Computed values

At the r2SCAN+U level, GdVO3 (Pc) shows an elastic modulus c46 of -0.7 GPa.